DFT results

Q: What does ωB97M-V/SMD//B3LYP-D4 with no outer waters give for [In(C5H5N)(H2O)5]³⁺ in aqueous solution (octahedral, singlet, ligand bound by 1 ring N; ligand, in any protonation state: pyridine)?
A: The Wiberg bond order from In to the ligand's ring N is 0.42, the lowest Wiberg bond order from In to water is 0.31 and the highest Wiberg bond order from In to water is 0.32.

Q: What does ωB97M-V/SMD//B3LYP-D4 with no outer waters give for [In(C2H3N3)(H2O)5]³⁺ in aqueous solution (octahedral, singlet, ligand bound by 1 ring N, protonated at ring N; ligand, in any protonation state: 1,2,3-triazole)?
A: The Wiberg bond order from In to the ligand's ring N is 0.40, the lowest Wiberg bond order from In to water is 0.31 and the highest Wiberg bond order from In to water is 0.33.

Q: What does ωB97M-V/SMD//B3LYP-D4 with no outer waters give for [In(C6H5N3)(H2O)5]³⁺ in aqueous solution (octahedral, singlet, ligand bound by 1 ring N, protonated at ring N; ligand, in any protonation state: benzotriazole)?
A: The Wiberg bond order from In to the ligand's ring N is 0.41, the lowest Wiberg bond order from In to water is 0.31 and the highest Wiberg bond order from In to water is 0.32.

Q: What does ωB97M-V/SMD//B3LYP-D4 with no outer waters give for aqueous [In(C3H4N2)(H2O)5]³⁺ (octahedral, singlet, ligand bound by 1 ring N, protonated at ring N; ligand, in any protonation state: pyrazole) (remark: a structure keeps a stray imaginary mode)?
A: The Wiberg bond order from In to the ligand's ring N is 0.44, the lowest Wiberg bond order from In to water is 0.30 and the highest Wiberg bond order from In to water is 0.32.

Q: What does ωB97M-V/SMD//B3LYP-D4 with no outer waters give for the dication [In(C3H4N2)(OH)(H2O)4]²⁺ in water (octahedral, singlet, ligand bound by 1 ring N, protonated at ring N; ligand, in any protonation state: pyrazole)?
A: The Wiberg bond order from In to the ligand's ring N is 0.40, the Wiberg bond order from In to hydroxide is 0.58, the lowest Wiberg bond order from In to water is 0.28 and the highest Wiberg bond order from In to water is 0.29.

Q: What does ωB97M-V/SMD//B3LYP-D4 with no outer waters give for [In(C2H4N4)(H2O)5]³⁺ in aqueous solution (octahedral, singlet, ligand bound by 1 ring N, protonated at ring N; ligand, in any protonation state: 3-amino-1,2,4-triazole)?
A: The Wiberg bond order from In to the ligand's ring N is 0.45, the lowest Wiberg bond order from In to water is 0.31 and the highest Wiberg bond order from In to water is 0.32.